Computed values

cubic In2O3 (space group Ia-3) in which P replaces 3.12% of the In atoms (9.5×10²⁰ cm⁻³) (charge-neutral periodic doping, site bonded to 6 oxygen atoms, cell fixed to the undoped r2SCAN lattice, dopant site symmetry 2, no spin-orbit interaction) was studied in r2SCAN (remark: not checked against measurements), where its electron Fermi energy (EF − Ec) from the unperturbed host band structure at the same carrier concentration equals 1.691 eV and its g(EF) of the undoped host in the rigid-band model at equal electron concentration equals 2.4e+21 per eV per cm³.
Within HSE06 on r²SCAN geometries, cubic In2O3 (space group Ia-3) in which Nb replaces 3.12% of the In atoms (9.5×10²⁰ cm⁻³) (charge-neutral periodic doping, site bonded to 6 oxygen atoms, cell fixed to the undoped r2SCAN lattice, dopant site symmetry 2, no spin-orbit interaction) (remark: not checked against measurements; another form is close in energy, and other methods may prefer it) is found to have an electron Fermi energy (EF − Ec) from the unperturbed host band structure at the same carrier concentration of 1.708 eV and a g(EF) of the undoped host in the rigid-band model at equal electron concentration of 2.3e+21 per eV per cm³.
InGaZnO4 (R3m) with P on 11.1% of the Zn sites (1.4×10²¹ cm⁻³) (crystal with Ga and Zn in separate layers, periodic array of neutral dopants, at the undoped r2SCAN lattice, site symmetry m, no spin-orbit coupling) was studied in r2SCAN (remark: not checked against measurements; the host is distorted throughout the cell; another form is close in energy, and other methods may prefer it), where its electron Fermi energy (EF − Ec) from the unperturbed host band structure at the same carrier concentration equals 1.338 eV and its g(EF) of the undoped host in the rigid-band model at equal electron concentration equals 2.1e+21 per eV per cm³.
ZnSe (F-43m) with Cl on 6.25% of the Se sites (1.4×10²¹ cm⁻³) (periodic array of neutral dopants, at the undoped r2SCAN lattice, no spin-orbit coupling) was studied in HSE06 on r²SCAN geometries (remark: not checked against measurements; the sampled k-points may miss some valleys), where its EF − EC equals 1.440 eV.
As-substituted ZnO (P63mc, Zn-site dopant fraction 6.25%, dopant concentration 2.6×10²¹ cm⁻³) (neutral dopants in periodic images, cell of undoped host at r2SCAN, Cs, no SOC) was studied in LAK on r²SCAN geometries (remark: not checked against measurements), where its electron Fermi energy (EF − Ec) from the unperturbed host band structure at the same carrier concentration equals 1.737 eV and its g(EF) of the undoped host in the rigid-band model at equal electron concentration equals 3.3e+21 per eV per cm³.
Si3Ge (P-4m2) doped with bismuth to 1.9×10²⁰ cm⁻³ (0.521% of the silicon sites) (ordered alloy, neutral dopant supercell, mm2 site bonded to 2 Si and 2 Ge, cell not relaxed after doping (undoped r2SCAN lattice), no spin-orbit) was studied in LAK on r²SCAN geometries (remark: not checked against measurements; another form is close in energy, and other methods may prefer it; the sampled k-points may miss some valleys), where its EF − EC equals 0.181 eV.
heavily phosphorus-doped SnO2 (P42/mnm) with 2.08% tin-site substitution (5.7×10²⁰ cm⁻³) (periodically doped with neutral impurities, r2SCAN cell parameters from before doping, excluding SOC) was studied in r2SCAN (remark: not checked against measurements), where its electron Fermi energy (EF − Ec) from the unperturbed host band structure at the same carrier concentration equals 0.899 eV and its g(EF) of the undoped host in the rigid-band model at equal electron concentration equals 1.2e+21 per eV per cm³.
Within r2SCAN, α-Ga2O3 (R-3c) with F at 2.08% of the O positions and a dopant density of 1.3 × 10²¹ /cm³ (periodically doped with neutral impurities, r2SCAN cell parameters from before doping, excluding SOC) (remark: not checked against measurements) is found to have a Fermi level position above the CBM (pristine host, same electron density, compensating jellium) of 1.284 eV.
Within TASK on r²SCAN geometries, Te-doped InN (P63mc, 2.78% of N sites substituted, 8.9×10²⁰ cm⁻³) (periodically doped with neutral impurities, r2SCAN cell parameters from before doping, excluding SOC) (remark: not checked against measurements) is found to have a Fermi level position above the CBM (pristine host, same electron density, compensating jellium) of 1.546 eV.
F-43m BAs with [Sn_B] = 1.1×10²¹ cm⁻³ (3.12% of B sites) (periodically doped with neutral impurities, r2SCAN cell parameters from before doping, excluding SOC) was studied in r2SCAN (remark: not checked against measurements), where its electron Fermi energy (EF − Ec) from the unperturbed host band structure at the same carrier concentration equals 0.301 eV and its g(EF) of the undoped host in the rigid-band model at equal electron concentration equals 6.7e+21 per eV per cm³.
Within r2SCAN, Al_Cd-doped wurtzite CdSe (P63mc, 6.25% of Cd sites, 1.1×10²¹ cm⁻³) (non-SOC calculation, ordered array of charge-neutral dopants, undoped r2SCAN+rVV10 cell parameters) (remark: not checked against measurements) is found to have a Fermi level position above the CBM (pristine host, same electron density, compensating jellium) of 1.508 eV.
BP (F-43m) with Ge on 1.56% of the B sites (6.7×10²⁰ cm⁻³) (periodic array of neutral dopants, at the undoped r2SCAN lattice, no spin-orbit coupling) was studied in LAK on r²SCAN geometries (remark: not checked against measurements), where its EF − EC equals 0.168 eV.
wurtzite CdSe (P63mc) with an Br-for-Se substitution level of 2.78%, 4.9×10²⁰ per cm³ (non-SOC calculation, ordered array of charge-neutral dopants, undoped r2SCAN+rVV10 cell parameters) was studied in TASK on r²SCAN geometries (remark: not checked against measurements), where its electron Fermi energy (EF − Ec) from the unperturbed host band structure at the same carrier concentration equals 0.955 eV and its g(EF) of the undoped host in the rigid-band model at equal electron concentration equals 1.1e+21 per eV per cm³.
Cl-substituted 2H-MoSe2 (P63/mmc, 1.56% of Se replaced, N_Cl = 5.0×10²⁰ cm⁻³) (3D bulk layered phase, charge-neutral ordered dopants, undoped r2SCAN+rVV10 cell, 3m dopant site, no spin-orbit) was studied in LAK on r²SCAN+rVV10 geometries (remark: not checked against measurements; another form is close in energy, and other methods may prefer it; the sampled k-points may miss some valleys), where its Fermi level position above the CBM (pristine host, same electron density, compensating jellium) equals 0.109 eV.
Within LAK on r²SCAN geometries, GaAlAs2 (P-4m2) doped with tellurium to 6.8×10²⁰ cm⁻³ (3.12% of the arsenic sites) (atomically ordered alloy, neutral dopants on a regular lattice, r2SCAN cell of the dopant-free crystal, SOC off) (remark: not checked against measurements; the sampled k-points may miss some valleys) is found to have a Fermi level position above the CBM (pristine host, same electron density, compensating jellium) of 0.388 eV.
Within LAK on r²SCAN geometries, Si-doped InGaZnO4 (R3m, 4% of Zn sites, 4.9×10²⁰ cm⁻³) (host crystal with unmixed Ga and Zn layers at its undoped r2SCAN lattice constants, regularly spaced neutral dopants on sites with mirror symmetry only, without spin-orbit effects) (remark: not checked against measurements) is found to have an electron Fermi energy (EF − Ec) from the unperturbed host band structure at the same carrier concentration of 1.107 eV and a g(EF) of the undoped host in the rigid-band model at equal electron concentration of 1.7e+21 per eV per cm³.
Within LAK on r²SCAN geometries, BP (F-43m) with Se on 3.12% of the P sites (1.3×10²¹ cm⁻³) (periodic array of neutral dopants, at the undoped r2SCAN lattice, no spin-orbit coupling) (remark: not checked against measurements) is found to have an electron Fermi energy (EF − Ec) from the unperturbed host band structure at the same carrier concentration of 0.296 eV and a g(EF) of the undoped host in the rigid-band model at equal electron concentration of 6.9e+21 per eV per cm³.
cubic In2O3 (space group Ia-3) in which Te replaces 3.12% of the In atoms (9.5×10²⁰ cm⁻³) (charge-neutral periodic doping, site bonded to 6 oxygen atoms, cell fixed to the undoped r2SCAN lattice, dopant site symmetry 3, no spin-orbit interaction) was studied in LAK on r²SCAN geometries (remark: not checked against measurements; another form is close in energy, and other methods may prefer it), where its Fermi level position above the CBM (pristine host, same electron density, compensating jellium) equals 1.174 eV.
Within LAK on r²SCAN geometries, Zn2SnO4 (P4122) doped with 1.5×10^21 cm^-3 Ta on Sn sites (12.5% substitution) (periodically doped with neutral impurities, r2SCAN cell parameters from before doping, excluding SOC) (remark: not checked against measurements) is found to have an electron Fermi energy (EF − Ec) from the unperturbed host band structure at the same carrier concentration of 1.361 eV and a g(EF) of the undoped host in the rigid-band model at equal electron concentration of 2.2e+21 per eV per cm³.
Within TASK on r²SCAN geometries, Ge-substituted InN (P63mc, In-site dopant fraction 6.25%, dopant concentration 2.0×10²¹ cm⁻³) (periodically doped with neutral impurities, r2SCAN cell parameters from before doping, excluding SOC) (remark: not checked against measurements) is found to have a Fermi level position above the CBM (pristine host, same electron density, compensating jellium) of 2.095 eV.
Within HSE06 on r²SCAN geometries, Al-doped CdTe (F-43m, 9.0×10²⁰ cm⁻³, 6.25% of Cd sites substituted) (non-SOC calculation, ordered array of charge-neutral dopants, undoped r2SCAN+rVV10 cell parameters) (remark: not checked against measurements; the sampled k-points may miss some valleys) is found to have an EF − EC of 1.180 eV.
Within r2SCAN, Te-doped InAlP2 (P4̅m2), 6.25% Te_P, 1.4×10²¹ cm⁻³ (atomically ordered alloy, neutral dopants on a regular lattice, r2SCAN cell of the dopant-free crystal, SOC off) (remark: not checked against measurements) is found to have an electron Fermi energy (EF − Ec) from the unperturbed host band structure at the same carrier concentration of 0.377 eV and a g(EF) of the undoped host in the rigid-band model at equal electron concentration of 7.2e+21 per eV per cm³.
Within HSE06 on r²SCAN geometries, α-Ga2O3 (R-3c) with Cl on 4.17% of the O sites (2.6×10²¹ cm⁻³) (periodic array of neutral dopants, at the undoped r2SCAN lattice, no spin-orbit coupling) (remark: not checked against measurements) is found to have a Fermi level position above the CBM (pristine host, same electron density, compensating jellium) of 1.926 eV.
c-BN:Sn (F-43m) with Sn_B on 3.12% of B sites, 2.7×10²¹ cm⁻³ (periodically doped with neutral impurities, r2SCAN cell parameters from before doping, excluding SOC) was studied in LAK on r²SCAN geometries (remark: not checked against measurements), where its Fermi level position above the CBM (pristine host, same electron density, compensating jellium) equals 0.725 eV.